formula & symmetry & system & method & remark & result & experiment \\
\hline
C$_3$F$_4$ & Pbcn & - & r²SCAN+rVV10 & - & average vibrational frequency of the carbon atoms 891 cm⁻¹; average vibrational frequency of the fluorine atoms 346 cm⁻¹ & - \\
SrZrO3 & Imma & - & r²SCAN & - & hull distance 0.0 meV per atom; atomisation energy per atom 6.79 eV/atom; mass density 5.41 g/cc & SrZrO3 (Pnma): density = 5.45 g/cm³ \\
zinc-blende GaP & F$\bar{4}$3m & - & r²SCAN & signs depend on the cell's orientation & SHG coefficient d$_{14}$ 42.1 pm/V & - \\
SiP$_2$O$_7$ & P6$_3$/m & negative charge carriers (e⁻) & r²SCAN+SOC & - & thermopower at 600 K for a doping level of 1e+18 cm⁻³ -500 μV/K; thermopower at 600 K for a doping level of 1e+19 cm⁻³ -304 μV/K; thermopower at 600 K for a doping level of 1e+20 cm⁻³ -129 μV/K & - \\
InPSeS3 & P1 & - & r²SCAN and r²SCAN+rVV10 & - & highest polar longitudinal optical phonon frequency 569 cm⁻¹ & - \\
Ba2Se3S & P1 & holes & r²SCAN+SOC & The undoped crystal's own electrons and holes change the coefficient by 10 μV/K or more up to 10¹⁹ per cm³ at 900 K, and the second set's often at heavier doping and lower temperature too. Those values, of which some even have their sign reversed, hang on the gap, and on giving electrons and holes the same relaxation time. r2SCAN usually makes a gap too narrow. HSE06 gives these bands a gap of 1.67 eV & maximum power factor divided by relaxation time at 300 K 7.7 ×10¹⁰ W/(m K² s); maximum power factor divided by relaxation time at 600 K 16 ×10¹⁰ W/(m K² s); maximum power factor divided by relaxation time at 900 K 26 ×10¹⁰ W/(m K² s) & - \\
SrCrF$_5$ (strontium chromium fluoride) & C2/c & - & r²SCAN+U & - & hull distance 25 meV per atom; mass density 3.55 g/cc & - \\
Sn$_2$Cd$_2$Sb$_3$As & C2 & holes in the valence band & HSE06+SOC & - & largest ratio of power factor to scattering time at 300 K with a thermopower of at least 100 μV/K in magnitude 3.8 ×10¹⁰ W/(m K² s); largest ratio of power factor to scattering time at 600 K with a thermopower of at least 100 μV/K in magnitude 13 ×10¹⁰ W/(m K² s); largest ratio of power factor to scattering time at 900 K with a thermopower of at least 100 μV/K in magnitude 28 ×10¹⁰ W/(m K² s) & - \\
SmSF & P4/nmm & negative charge carriers (e⁻) & HSE06 & - & maximum power factor divided by relaxation time at 300 K 3.0 ×10¹⁰ W/(m K² s); maximum power factor divided by relaxation time at 600 K 8.5 ×10¹⁰ W/(m K² s); maximum power factor divided by relaxation time at 900 K 15 ×10¹⁰ W/(m K² s) & - \\
Sc3ZrO6 & P21/m & - & r²SCAN & - & mean phonon frequency 364 cm⁻¹; Debye characteristic temperature from the first moment of the phonon spectrum 698 K; largest gap in the phonon spectrum 0 cm⁻¹; zero-point energy correction 67.7 meV per atom; isochoric specific heat capacity (298 K) 0.593 J g⁻¹ K⁻¹ & - \\
thiospinel FeCo$_2$S$_4$ & - & T = 300 K & r²SCAN & - & frequency at 50% cumulative lattice thermal conductivity for 100 nm grains 97 cm⁻¹; frequency at 90% cumulative lattice thermal conductivity for 100 nm grains 238 cm⁻¹ & - \\
HoMoO4F & P21/c & at 300 K & r²SCAN & - & 100 × F$_{cubic}$/F$_{harmonic}$ at classical thermal displacements 14; % of heat-carrying phonon scattering from 4ph processes 15; percentage contribution of tunneling to thermal conductivity 14 & - \\
V$_4$SiSe$_4$S$_4$ & F$\bar{4}$3m & - & r²SCAN & - & minimum vanadium–sulfur bond distance d$_{min}$ 2.30 angstrom; minimum silicon–selenium bond distance d$_{min}$ 2.31 angstrom & - \\
AgGaSeS & I212121 & holes & r²SCAN+SOC & The undoped crystal's own electrons and holes change the coefficient by 10 μV/K or more up to 10¹⁸ per cm³ at 900 K, and the second set's often at heavier doping and lower temperature too. Those values hang on the gap, and on giving electrons and holes the same relaxation time. r2SCAN usually makes a gap too narrow. HSE06 gives these bands a gap of 1.83 eV & thermopower at 300 K for a doping level of 1e+18 cm⁻³ 537 μV/K; thermopower at 300 K for a doping level of 1e+19 cm⁻³ 346 μV/K; thermopower at 300 K for a doping level of 1e+20 cm⁻³ 197 μV/K; thermopower at 300 K for a doping level of 1e+21 cm⁻³ 104 μV/K & - \\
CaMg2CrN4 & Pmn21 & - & r²SCAN & - & Fröhlich α (electrons) 2.38; polaron binding energy E$_{pol}$ (electron) 186 meV; polaron mass for electrons 4.8 m_0; hole Fröhlich parameter α$_h$ 2.33; polaron binding energy E$_p$ (holes) 182 meV; hole polaron effective mass 5.2 m_0 & - \\
TlIO$_3$ & R3m & - & r²SCAN & - & 1D u$_{rms}$(Tl) at 0 K 0.049 angstrom; 1D u$_{rms}$(I) at 0 K 0.038 angstrom; 1D u$_{rms}$(O) at 0 K 0.081 angstrom & - \\